Calculations on Cr incorporated on the Zn sublattice in sphalerite (SZn) with r²SCAN yield a distance from the Cr atom to its nearest neighbour, S (charge +2) of 2.24 Å, a displacement of the Cr atom from the lattice site (charge +2) of 0.05 Å, a distance from the Cr atom to its nearest neighbour, S (charge 0) of 2.36 Å and a displacement of the Cr atom from the lattice site (charge 0) of 0.01 Å.